First-principles data

| Crystal | System | Theory | Remark | Result |
|---|---|---|---|---|
| InGaZnO4 (amorphous, low density, 5.24 g/cm³) | In atom (neighbours O at 2.12, 2.14, 2.16, 2.16, 2.25 and 2.33 Å; nearest metal Ga at 3.08 Å; 4.63 Å from the defect) at an O vacancy (charge +1; the missing O was bonded to 1 In, 1 Ga and 1 Zn; nearest metals Ga at 1.7 Å, In at 2.2 Å, Zn at 3.0 Å, Zn at 3.4 Å and Zn at 3.8 Å) | HSE06 on r²SCAN geometries | not checked against measurements; a learned potential made the glass; this method's Ga and In couplings were 30 to 70% too small in two measured radicals; the isotropic part lacks core polarization; this form is never the stable one in HSE06 | A_iso(¹¹⁵In) -14.7 MHz; principal value of A(¹¹⁵In) with the smallest magnitude -14.4 MHz; middle eigenvalue of the In-115 hyperfine matrix (ordered by magnitude) -14.6 MHz; principal value of A(¹¹⁵In) with the largest magnitude -15.0 MHz |
| amorphous oxide with a metal composition of In:Ga:Zn = 4:2:3 | In atom (neighbours O at 2.05, 2.11, 2.12, 2.19 and 2.28 Å; nearest metal In at 3.06 Å; 4.38 Å from the defect) at an O vacancy (charge +1; the missing O was bonded to 1 In and 2 Ga; nearest metals Ga at 1.8 Å, In at 1.9 Å, Ga at 2.9 Å, In at 3.0 Å and Zn at 3.3 Å) | LAK on r²SCAN geometries | not checked against measurements; a learned potential made the glass; the isotropic part lacks core polarization; this form is never the stable one in HSE06 | A_iso(¹¹⁵In) 67.4 MHz; principal value of A(¹¹⁵In) with the smallest magnitude 64.4 MHz; middle eigenvalue of the In-115 hyperfine matrix (ordered by magnitude) 64.8 MHz; principal value of A(¹¹⁵In) with the largest magnitude 73.0 MHz |
| amorphous In-Zn oxide (In:Zn = 1:3) | In atom (neighbours O at 2.17, 2.23, 2.23, 2.25, 2.28 and 2.31 Å; nearest metal Zn at 2.89 Å; 4.71 Å from the defect) at an O vacancy (charge +1; the missing O was bonded to 1 In and 3 Zn; nearest metals In at 1.9 Å, Zn at 2.2 Å, Zn at 2.5 Å, Zn at 2.5 Å and In at 3.3 Å) | LAK on r²SCAN geometries | not checked against measurements; a learned potential made the glass; it may ionize in a larger cell; the isotropic part lacks core polarization; this form is never the stable one in HSE06 | A_iso(¹¹⁵In) 225 MHz; principal value of A(¹¹⁵In) with the smallest magnitude 224 MHz; middle eigenvalue of the In-115 hyperfine matrix (ordered by magnitude) 224 MHz; principal value of A(¹¹⁵In) with the largest magnitude 227 MHz |
| amorphous In-Ga mixed oxide with a molar In-to-Ga ratio of 1:2 | In atom (neighbours O at 2.07, 2.11, 2.12 and 2.35 Å; nearest metal Ga at 3.20 Å; 2.1 Å from the defect) at an O vacancy (charge +1; the missing O was bonded to 2 In and 1 Ga; nearest metals Ga at 1.9 Å, In at 2.1 Å, In at 2.7 Å, Ga at 3.5 Å and Ga at 3.5 Å) | HSE06 on r²SCAN geometries | not checked against measurements; a learned potential made the glass; this method's Ga and In couplings were 30 to 70% too small in two measured radicals; the isotropic part lacks core polarization; this form is never the stable one in HSE06 | A_iso(¹¹⁵In) 1545 MHz; principal value of A(¹¹⁵In) with the smallest magnitude 1480 MHz; middle eigenvalue of the In-115 hyperfine matrix (ordered by magnitude) 1483 MHz; principal value of A(¹¹⁵In) with the largest magnitude 1672 MHz |
| amorphous oxide with a metal composition of In:Ga:Zn = 1:1:4 | In atom (neighbours O at 2.05, 2.06, 2.18, 2.19 and 2.30 Å; nearest metal Zn at 3.07 Å; 3.55 Å from the defect) at interstitial H (charge 0; as H on metal; nearest metals Zn at 1.7 Å, Zn at 2.0 Å, Zn at 3.0 Å, Zn at 3.2 Å and In at 3.3 Å) | LAK on r²SCAN geometries | a learned potential made the glass; the structure isn't a minimum in HSE06; the isotropic part lacks core polarization; this form is never the stable one in HSE06 | A_iso(¹¹⁵In) -25.8 MHz; principal value of A(¹¹⁵In) with the smallest magnitude -25.0 MHz; middle eigenvalue of the In-115 hyperfine matrix (ordered by magnitude) -26.0 MHz; principal value of A(¹¹⁵In) with the largest magnitude -26.4 MHz |
| amorphous oxide with a metal composition of In:Ga:Zn = 1:1:2 | In atom (neighbours O at 2.12, 2.14, 2.22, 2.28 and 2.32 Å; nearest metal Zn at 2.93 Å; 2.12 Å from the defect) with the most spin in its sphere at an O vacancy (charge +1; the missing O was bonded to 2 In and 2 Zn; nearest metals Zn at 2.0 Å, In at 2.1 Å, In at 2.3 Å, Zn at 2.5 Å and In at 3.2 Å) | r2SCAN | not checked against measurements; a learned potential made the glass; this method's Ga and In couplings were 30 to 70% too small in two measured radicals; the isotropic part lacks core polarization; this form is never the stable one in HSE06 | A_iso(¹¹⁵In) 1697 MHz; principal value of A(¹¹⁵In) with the smallest magnitude 1654 MHz; middle eigenvalue of the In-115 hyperfine matrix (ordered by magnitude) 1655 MHz; principal value of A(¹¹⁵In) with the largest magnitude 1781 MHz |
| amorphous oxide with a metal composition of In:Ga:Zn = 10:1:1 | In atom (neighbours O at 2.10, 2.10, 2.10 and 2.10 Å; nearest metal Ga at 3.26 Å; 3.96 Å from the defect) at an O vacancy holding one H (charge 0; as H on metal; the missing O was bonded to 3 In; nearest metals In at 2.1 Å, In at 2.1 Å, In at 3.1 Å, In at 3.7 Å and Ga at 3.7 Å) | r2SCAN | not checked against measurements; a learned potential made the glass; it may ionize in a larger cell; this method's Ga and In couplings were 30 to 70% too small in two measured radicals; the isotropic part lacks core polarization; this form is never the stable one in HSE06 | A_iso(¹¹⁵In) 191 MHz; principal value of A(¹¹⁵In) with the smallest magnitude 189 MHz; middle eigenvalue of the In-115 hyperfine matrix (ordered by magnitude) 190 MHz; principal value of A(¹¹⁵In) with the largest magnitude 193 MHz |
| amorphous oxide with a metal composition of In:Ga:Zn = 2:1:1 | In atom (neighbours O at 2.03, 2.12, 2.15, 2.16 and 2.47 Å; nearest metal Ga at 3.10 Å; 2.49 Å from the defect) at an O vacancy (charge +1; the missing O was bonded to 3 In and 1 Zn; nearest metals In at 1.4 Å, In at 2.5 Å, In at 2.6 Å, Zn at 2.6 Å and Zn at 3.6 Å) | LAK on r²SCAN geometries | not checked against measurements; a learned potential made the glass; it may ionize in a larger cell; the isotropic part lacks core polarization; this form is never the stable one in HSE06 | A_iso(¹¹⁵In) 394 MHz; principal value of A(¹¹⁵In) with the smallest magnitude 384 MHz; middle eigenvalue of the In-115 hyperfine matrix (ordered by magnitude) 385 MHz; principal value of A(¹¹⁵In) with the largest magnitude 413 MHz |
| amorphous oxide with a metal composition of In:Ga:Zn = 1:3:2 | In atom (neighbours O at 2.13, 2.17, 2.28, 2.29 and 2.30 Å; nearest metal Ga at 3.08 Å; 1.85 Å from the defect) with the most spin in its sphere at an O vacancy (charge +1; the missing O was bonded to 2 In and 2 Zn; nearest metals In at 1.9 Å, In at 2.3 Å, Zn at 2.3 Å, Zn at 2.4 Å and Zn at 3.4 Å) | r2SCAN | not checked against measurements; a learned potential made the glass; this method's Ga and In couplings were 30 to 70% too small in two measured radicals; the isotropic part lacks core polarization; this form is never the stable one in HSE06 | A_iso(¹¹⁵In) 3681 MHz; principal value of A(¹¹⁵In) with the smallest magnitude 3621 MHz; middle eigenvalue of the In-115 hyperfine matrix (ordered by magnitude) 3622 MHz; principal value of A(¹¹⁵In) with the largest magnitude 3799 MHz |
| amorphous In-Ga mixed oxide with a molar In-to-Ga ratio of 3:1 | In atom (neighbours O at 2.11, 2.12, 2.14, 2.19 and 2.20 Å; nearest metal Ga at 2.91 Å; 2.12 Å from the defect) at an O vacancy (charge +1; the missing O was bonded to 1 In and 2 Ga; nearest metals Ga at 1.7 Å, In at 2.1 Å, Ga at 2.1 Å, Ga at 3.2 Å and In at 3.2 Å) | LAK on r²SCAN geometries | not checked against measurements; a learned potential made the glass; the isotropic part lacks core polarization; this form is never the stable one in HSE06 | A_iso(¹¹⁵In) 396 MHz; principal value of A(¹¹⁵In) with the smallest magnitude 348 MHz; middle eigenvalue of the In-115 hyperfine matrix (ordered by magnitude) 352 MHz; principal value of A(¹¹⁵In) with the largest magnitude 486 MHz |
| amorphous In-Zn mixed oxide with a molar In-to-Zn ratio of 1:2 | In atom (neighbours O at 2.08, 2.08, 2.10 and 2.36 Å; H at 1.96 and 2.10 Å; nearest metal Zn at 2.96 Å; 1.91 Å from the defect) at an O vacancy holding two H (charge +1; as two H on metals; the missing O was bonded to 1 In and 3 Zn; nearest metals Zn at 1.7 Å, In at 1.9 Å, Zn at 2.2 Å, Zn at 2.7 Å and In at 3.2 Å) | HSE06 on r²SCAN geometries | a learned potential made the glass; this method's Ga and In couplings were 30 to 70% too small in two measured radicals; the isotropic part lacks core polarization; this form is never the stable one in HSE06 | A_iso(¹¹⁵In) -278 MHz; principal value of A(¹¹⁵In) with the smallest magnitude -256 MHz; middle eigenvalue of the In-115 hyperfine matrix (ordered by magnitude) -284 MHz; principal value of A(¹¹⁵In) with the largest magnitude -293 MHz |
| amorphous In-Ga mixed oxide with a molar In-to-Ga ratio of 1:1 | metal with the most spin at an O vacancy (charge +1) | r2SCAN | not checked against measurements; a learned potential made the glass; this method's Ga and In couplings were 30 to 70% too small in two measured radicals; the isotropic part lacks core polarization; such forms are almost never the stable ones; some sites may ionize in a larger cell | isotropic ¹¹⁵In hyperfine coupling (mean over 12 sites where that is In) 3575 MHz; A_iso(¹¹⁵In) (min. of 12 sites where that metal is In) 1972 MHz; isotropic hyperfine coupling constant (hfcc) of indium-115, maximum for the 12 sites in which that atom is indium 7640 MHz; scatter (1σ) of the isotropic ¹¹⁵In hyperfine coupling (over 12 sites where that is In) 2017 MHz |
| amorphous oxide with a metal composition of In:Ga:Zn = 3:1:2 | In atom (neighbours O at 2.02, 2.15, 2.23 and 2.45 Å; nearest metal In at 3.21 Å; 1.73 Å from the defect) with the most spin in its sphere at an O vacancy (charge +1; the missing O was bonded to 2 In, 1 Ga and 1 Zn; nearest metals In at 1.7 Å, In at 1.9 Å, Ga at 2.2 Å, Zn at 3.0 Å and Ga at 3.4 Å) | LAK on r²SCAN geometries | not checked against measurements; a learned potential made the glass; it may ionize in a larger cell; the isotropic part lacks core polarization; this form is never the stable one in HSE06 | A_iso(¹¹⁵In) 3058 MHz; principal value of A(¹¹⁵In) with the smallest magnitude 2980 MHz; middle eigenvalue of the In-115 hyperfine matrix (ordered by magnitude) 2989 MHz; principal value of A(¹¹⁵In) with the largest magnitude 3205 MHz |
| amorphous In-Ga-Zn oxide (In:Ga:Zn = 2:3:1) | In atom (neighbours O at 2.07, 2.08, 2.18, 2.27 and 2.29 Å; nearest metal In at 3.12 Å; 4.51 Å from the defect) at an O vacancy (charge +1; the missing O was bonded to 3 In; nearest metals In at 2.0 Å, In at 2.1 Å, In at 2.5 Å, Zn at 3.4 Å and Ga at 3.5 Å) | r2SCAN | not checked against measurements; a learned potential made the glass; this method's Ga and In couplings were 30 to 70% too small in two measured radicals; the isotropic part lacks core polarization; this form is never the stable one in HSE06 | A_iso(¹¹⁵In) 164 MHz; principal value of A(¹¹⁵In) with the smallest magnitude 162 MHz; middle eigenvalue of the In-115 hyperfine matrix (ordered by magnitude) 163 MHz; principal value of A(¹¹⁵In) with the largest magnitude 167 MHz |
| amorphous oxide with a metal composition of In:Ga:Zn = 2:1:3 | In atom (neighbours O at 2.05, 2.06, 2.11, 2.23 and 2.63 Å; nearest metal In at 3.30 Å; 7.67 Å from the defect) at an O vacancy holding one H (charge 0; as H on metal; the missing O was bonded to 3 In and 1 Zn; nearest metals In at 2.0 Å, In at 2.1 Å, Zn at 2.4 Å, Zn at 3.2 Å and Zn at 3.2 Å) | LAK on r²SCAN geometries | not checked against measurements; a learned potential made the glass; it may ionize in a larger cell; the isotropic part lacks core polarization; this form is never the stable one in HSE06 | A_iso(¹¹⁵In) 70.0 MHz; principal value of A(¹¹⁵In) with the smallest magnitude 69.0 MHz; middle eigenvalue of the In-115 hyperfine matrix (ordered by magnitude) 69.0 MHz; principal value of A(¹¹⁵In) with the largest magnitude 72.0 MHz |
| amorphous oxide with a metal composition of In:Ga:Zn = 1:2:1 | In atom (neighbours O at 2.09, 2.14, 2.16, 2.18, 2.21 and 2.31 Å; nearest metal In at 3.16 Å; 4.62 Å from the defect) at an O vacancy (charge +1; the missing O was bonded to 1 In, 2 Ga and 1 Zn; nearest metals Ga at 1.8 Å, In at 1.9 Å, Ga at 2.5 Å, Zn at 2.6 Å and Ga at 3.8 Å) | LAK on r²SCAN geometries | not checked against measurements; a learned potential made the glass; the isotropic part lacks core polarization; this form is never the stable one in HSE06 | A_iso(¹¹⁵In) 67.5 MHz; principal value of A(¹¹⁵In) with the smallest magnitude 64.5 MHz; middle eigenvalue of the In-115 hyperfine matrix (ordered by magnitude) 64.8 MHz; principal value of A(¹¹⁵In) with the largest magnitude 73.1 MHz |
| amorphous In-Ga-Zn oxide (In:Ga:Zn = 1:3:6) | In atom (neighbours O at 2.12, 2.13, 2.18, 2.24, 2.25 and 2.33 Å; nearest metal Zn at 2.94 Å; 4.27 Å from the defect) at an O vacancy (charge +1; the missing O was bonded to 1 Ga and 3 Zn; nearest metals Ga at 1.7 Å, Zn at 2.1 Å, Zn at 2.4 Å, Zn at 2.7 Å and Zn at 3.3 Å) | LAK on r²SCAN geometries | not checked against measurements; a learned potential made the glass; the isotropic part lacks core polarization; this form is never the stable one in HSE06 | A_iso(¹¹⁵In) 93.0 MHz; principal value of A(¹¹⁵In) with the smallest magnitude 90.0 MHz; middle eigenvalue of the In-115 hyperfine matrix (ordered by magnitude) 91.0 MHz; principal value of A(¹¹⁵In) with the largest magnitude 98.0 MHz |
| amorphous oxide with a metal composition of In:Ga:Zn = 2:1:2 | In atom (neighbours O at 2.09, 2.14 and 2.15 Å; nearest metal Ga at 2.95 Å; 1.79 Å from the defect) with the most spin in its sphere at an O vacancy holding one H (charge 0; as H on metal; the missing O was bonded to 2 In and 1 Ga; nearest metals Ga at 1.6 Å, In at 1.8 Å, In at 3.2 Å, Ga at 3.2 Å and Zn at 3.5 Å) | LAK on r²SCAN geometries | not checked against measurements; a learned potential made the glass; the isotropic part lacks core polarization; this form is never the stable one in HSE06 | A_iso(¹¹⁵In) 5733 MHz; principal value of A(¹¹⁵In) with the smallest magnitude 5622 MHz; middle eigenvalue of the In-115 hyperfine matrix (ordered by magnitude) 5626 MHz; principal value of A(¹¹⁵In) with the largest magnitude 5951 MHz |
| amorphous In-Ga-Zn oxide (In:Ga:Zn = 3:1:1) | In atom (neighbours O at 2.04, 2.06 and 2.12 Å; H at 2.29 Å; nearest metal In at 3.23 Å; 2.07 Å from the defect) with the most spin in its sphere at an O vacancy holding one H (charge 0; as H on metal; the missing O was bonded to 4 In; nearest metals In at 2.1 Å, In at 2.1 Å, In at 2.6 Å, In at 2.6 Å and In at 2.9 Å) | HSE06 on r²SCAN geometries | not checked against measurements; a learned potential made the glass; it may ionize in a larger cell; this method's Ga and In couplings were 30 to 70% too small in two measured radicals; the isotropic part lacks core polarization; this form is never the stable one in HSE06 | A_iso(¹¹⁵In) 4560 MHz; principal value of A(¹¹⁵In) with the smallest magnitude 4457 MHz; middle eigenvalue of the In-115 hyperfine matrix (ordered by magnitude) 4462 MHz; principal value of A(¹¹⁵In) with the largest magnitude 4760 MHz |
| amorphous In-Zn oxide (In:Zn = 5:1) | In atom (neighbours O at 2.04, 2.04, 2.05 and 2.06 Å; H at 2.10 Å; nearest metal Zn at 3.10 Å; 2.1 Å from the defect) at interstitial H (charge 0; as H on metal; nearest metals Zn at 1.7 Å, In at 2.1 Å, In at 3.0 Å, In at 3.1 Å and In at 3.2 Å) | HSE06 on r²SCAN geometries | a learned potential made the glass; the structure isn't a minimum in HSE06; this method's Ga and In couplings were 30 to 70% too small in two measured radicals; the isotropic part lacks core polarization; this form is never the stable one in HSE06 | A_iso(¹¹⁵In) -242 MHz; principal value of A(¹¹⁵In) with the smallest magnitude -226 MHz; middle eigenvalue of the In-115 hyperfine matrix (ordered by magnitude) -247 MHz; principal value of A(¹¹⁵In) with the largest magnitude -252 MHz |